Calculated properties

Calculations on NbIr2Co [P4/mmm, tetragonal] with HSE06 (remark: doubtful: it includes the strain energy of another functional's geometry) yield a formation energy of -0.4 eV atom⁻¹.